DFT results

Ge2 P2 Te1, 2D slab, bilayer, 0° twist, P atop Ge
functional: PBE+D3(BJ)
calculated E_gap: 0.00 eV

Ta2W2Se7S [Pm], 2 + 2 superlattice
functional: LDA
calculated E_gap: 0.00 eV